DFT results

1. Sc3Mg3PdAu2 [P-62m, #189]: r²SCAN permittivity at 633 nm (ε1) -8.8, permittivity at 633 nm (ε2) 13
2. Cu4Au4In [I4/m, #87]: r²SCAN bulk modulus 127 GPa